Computed values

compound; symmetry; case; functional; remark; result
GaAs; F-43m; Al on Ga's site at the As core of the 90° Shockley partial, Burgers vector 1/6⟨112⟩, line along ⟨110⟩, glide plane (111), core structure: glide set, with the double-period reconstruction, one defect per 16.0 Å of line; r2SCAN; not checked against measurements; "transition level above the bulk valence band (0/-2, at the core) 0.62 eV; transition level above the bulk valence band (-2/-3, at the core) 0.72 eV"
InP; F-43m; interstitial oxygen at the 30° Shockley partial with an phosphorus core, Burgers vector 1/6⟨112⟩, line along ⟨110⟩, glide plane (111), core structure: glide set, with its core atoms paired along the line, one defect per 16.7 Å of line; r2SCAN; not checked against measurements; transition level above the bulk valence band (0/-2, at the core) 0.79 eV